Computed values

Formula  Case  Functional  Remark  Final-state (screening) part of the Zn 2p3/2 shift (relative to the substrate's own line) [eV]
hydroxylated wurtzite ZnO(0001) surface with 5.6 OH per nm² in bridge sites  surface Zn atom (bonded to H and 3 O; 1.2 Å below the adsorbate-free surface's top heavy atom) beside reacted trisilylamine (split into H8NSi3 (on O and Zn) and H (on Zn)), surface coverage 0.92 nm⁻²  r2SCAN ΔSCF on r2SCAN+rVV10 geometries  its lab check passed, but had no case like this; the slab has an unscreened polarization field; other products may be lower  -0.23